Calculated properties

With DFT-r2SCAN, we obtain for Au2CrInO4 (C2/m, No. 12) (remark: not the ground state) a Voigt–Reuss–Hill shear modulus of 46.23 GPa, a polycrystalline Young's modulus (Hill) of 126.3 GPa, a max. Γ phonon freq. (computed cell) of 678.1 1/cm, a highest spin moment of any atom of 2.647 Bohr magnetons, a ν (Hill average) of 0.366 and a longitudinal sound velocity vl (polycrystalline) of 4.747 km/s.

With MACE-MPA-0 (machine-learned potential), we obtain for Ba2Au2Sn (Immm, No. 71) a Voigt–Reuss–Hill shear modulus of 17.57 GPa, a polycrystalline Young's modulus (Hill) of 45.70 GPa, a ν (Hill average) of 0.300, a longitudinal sound velocity vl (polycrystalline) of 2.719 km/s, a polycrystalline transverse sound velocity of 1.452 km/s and a θD from the mean sound velocity of 153.1 K.

With MACE-MPA-0 (machine-learned potential), we obtain for Ta5NbTe6 (P-62m, No. 189) (remark: doubtful: it relaxed to a cell whose proportions differ from the given one's by over 8%) a Voigt–Reuss–Hill shear modulus of 62.53 GPa, a polycrystalline Young's modulus (Hill) of 166.6 GPa, a max. Γ phonon freq. (computed cell) of 173.0 1/cm, a ν (Hill average) of 0.332, a longitudinal sound velocity vl (polycrystalline) of 4.586 km/s and a polycrystalline transverse sound velocity of 2.298 km/s.

Calculations on Cu3Ge (Pm-3m) with PET-OMAD-S (machine-learned potential) yield a Voigt–Reuss–Hill shear modulus of 36.84 GPa, a polycrystalline Young's modulus (Hill) of 100.5 GPa, a C11 of 162.4 GPa, a C12 of 102.6 GPa, a C44 of 42.37 GPa and a ν (Hill average) of 0.363.

With DFT-PBEsol, we obtain for ZrS2 (Fd-3m, No. 227) a Voigt–Reuss–Hill shear modulus of 28.19 GPa, a polycrystalline Young's modulus (Hill) of 69.01 GPa, a C11 of 67.91 GPa, a C12 of 28.53 GPa and a C44 of 35.86 GPa.

Calculations on ZrPdGe (P-62m, No. 189) with MACE-MPA-0 (machine-learned potential) yield a Voigt–Reuss–Hill shear modulus of 68.89 GPa, a polycrystalline Young's modulus (Hill) of 177.8 GPa, a C11 of 212.1 GPa, a C12 of 90.95 GPa, a C13 of 116.4 GPa and a C33 of 200.5 GPa.

Calculations on Cd2MnICl5 (Cm, No. 8) with rVV10 yield a Voigt–Reuss–Hill shear modulus of 9.53 GPa, a polycrystalline Young's modulus (Hill) of 24.88 GPa, a max. Γ phonon freq. (computed cell) of 216.6 1/cm, a highest spin moment of any atom of 4.458 Bohr magnetons, an energy of mixing ΔE_mix (reference states: Cd2MnI6 and Cd2MnCl6, both in space group P-31m) of 9.421 meV atom⁻¹ and a ν (Hill average) of 0.305.

Calculations on Zr3Te (Pm-3n, No. 223) with PET-OMAD-S (machine-learned potential) yield a Voigt–Reuss–Hill shear modulus of 45.33 GPa, a polycrystalline Young's modulus (Hill) of 118.2 GPa, a C11 of 187.5 GPa, a C12 of 56.91 GPa, a C44 of 35.37 GPa and a ν (Hill average) of 0.304.

Calculations on Be3CdSe2Te2 (R3m) with PET-MAD-S 1.6 (machine-learned potential) yield a Voigt–Reuss–Hill shear modulus of 32.10 GPa, a polycrystalline Young's modulus (Hill) of 80.80 GPa, a C11 of 99.34 GPa, a C12 of 32.08 GPa, a C13 of 27.93 GPa and a C33 of 129.8 GPa.

Calculations on KNaAu2Te2 (P-3m1) with MACE-MPA-0 (machine-learned potential) yield a Voigt–Reuss–Hill shear modulus of 10.48 GPa, a polycrystalline Young's modulus (Hill) of 28.09 GPa, a C11 of 81.25 GPa, a C12 of 49.38 GPa, a C13 of 7.93 GPa and a C33 of 28.02 GPa.

With MACE-MPA-0 (machine-learned potential), we obtain for HfCu4ZnAl2 (P4/mmm, No. 123) a Voigt–Reuss–Hill shear modulus of 50.31 GPa, a polycrystalline Young's modulus (Hill) of 133.7 GPa, a C11 of 214.9 GPa, a C12 of 59.37 GPa, a C13 of 118.3 GPa and a C33 of 151.9 GPa.

Calculations on HfOsCoGa (F-43m, No. 216) with PET-OMat-S (machine-learned potential) yield a Voigt–Reuss–Hill shear modulus of 76.63 GPa, a polycrystalline Young's modulus (Hill) of 202.8 GPa, a C11 of 274.1 GPa, a C12 of 150.1 GPa, a C44 of 88.32 GPa and a ν (Hill average) of 0.323.

With PET-MAD-S 1.6 (machine-learned potential), we obtain for LiTaN2 (I-42d, No. 122) a Voigt–Reuss–Hill shear modulus of 43.10 GPa, a polycrystalline Young's modulus (Hill) of 110.0 GPa, a C11 of 107.4 GPa, a C12 of 53.42 GPa, a C13 of 69.91 GPa and a C33 of 156.8 GPa.

Calculations on YHS2 (Pmn2_1, No. 31) with MACE-MPA-0+D3(BJ) (machine-learned potential) yield a Voigt–Reuss–Hill shear modulus of 17.32 GPa, a polycrystalline Young's modulus (Hill) of 42.90 GPa, a max. Γ phonon freq. (computed cell) of 2525 1/cm and a ν (Hill average) of 0.239.

Calculations on PbTe (P6_3/mmc, No. 194) with DFT-PBEsol yield a Voigt–Reuss–Hill shear modulus of 20.26 GPa, a polycrystalline Young's modulus (Hill) of 52.47 GPa, a C11 of 54.39 GPa, a C12 of 30.33 GPa, a C13 of 36.66 GPa and a C33 of 75.64 GPa. Experiment gives PbTe (Fm-3m) a shear modulus of 22.6 GPa and a Young's modulus of 58 GPa.

Calculations on Ga2BiAsO8 (Cmmm) with SevenNet-0 (machine-learned potential) yield a Voigt–Reuss–Hill shear modulus of 74.83 GPa, a polycrystalline Young's modulus (Hill) of 192.1 GPa, a ν (Hill average) of 0.284, a longitudinal sound velocity vl (polycrystalline) of 6.017 km/s, a polycrystalline transverse sound velocity of 3.308 km/s and a θD from the mean sound velocity of 491.3 K.

Calculations on K2TiRuC6 (Fm-3m, No. 225) with SevenNet-0 (machine-learned potential) yield a Voigt–Reuss–Hill shear modulus of 40.30 GPa, a polycrystalline Young's modulus (Hill) of 109.3 GPa, a C11 of 217.3 GPa, a C12 of 80.23 GPa, a C44 of 27.83 GPa and a ν (Hill average) of 0.355.

Calculations on NbTaW2Si2 (Fmm2, No. 42) with PET-OMat-S (machine-learned potential) yield a Voigt–Reuss–Hill shear modulus of 114.7 GPa, a polycrystalline Young's modulus (Hill) of 296.3 GPa, a ν (Hill average) of 0.291, a longitudinal sound velocity vl (polycrystalline) of 5.584 km/s, a polycrystalline transverse sound velocity of 3.030 km/s and a θD from the mean sound velocity of 404.1 K.

With DFT-PBEsol, we obtain for Na2LaBiTe4 (P2/m) a Voigt–Reuss–Hill shear modulus of 15.91 GPa, a polycrystalline Young's modulus (Hill) of 40.35 GPa, a ν (Hill average) of 0.268, a longitudinal sound velocity vl (polycrystalline) of 2.964 km/s, a polycrystalline transverse sound velocity of 1.668 km/s and a θD from the mean sound velocity of 172.5 K.

With PET-MAD-S 1.6 (machine-learned potential), we obtain for Ta2NbSi2C5 (P3m1, No. 156) a Voigt–Reuss–Hill shear modulus of 106.3 GPa, a polycrystalline Young's modulus (Hill) of 272.8 GPa, a C11 of 361.1 GPa, a C12 of 112.1 GPa, a C13 of 132.2 GPa and a C33 of 418.8 GPa.

Calculations on In3Al2P2Sb3 (R3m, No. 160) with PET-OMAD-S (machine-learned potential) yield a Voigt–Reuss–Hill shear modulus of 22.12 GPa, a polycrystalline Young's modulus (Hill) of 58.10 GPa, a C11 of 81.72 GPa, a C12 of 34.75 GPa, a C13 of 33.56 GPa and a C33 of 101.7 GPa.

With PET-OMat-S (machine-learned potential), we obtain for Nb3Sc2Zn (P4/mmm) a Voigt–Reuss–Hill shear modulus of 21.99 GPa, a polycrystalline Young's modulus (Hill) of 61.63 GPa, a C11 of 148.1 GPa, a C12 of 77.20 GPa, a C13 of 77.06 GPa and a C33 of 180.4 GPa.

Calculations on SrSc2O4 (P2_1/m, No. 11) with SevenNet-0 (machine-learned potential) yield a Voigt–Reuss–Hill shear modulus of 55.08 GPa, a polycrystalline Young's modulus (Hill) of 142.6 GPa, a ν (Hill average) of 0.294, a longitudinal sound velocity vl (polycrystalline) of 6.830 km/s, a polycrystalline transverse sound velocity of 3.687 km/s and a θD from the mean sound velocity of 506.7 K.

Calculations on In3Ga3SSe5 (Cm, No. 8) with rVV10 yield a Voigt–Reuss–Hill shear modulus of 14.72 GPa, a polycrystalline Young's modulus (Hill) of 37.65 GPa and a ν (Hill average) of 0.279.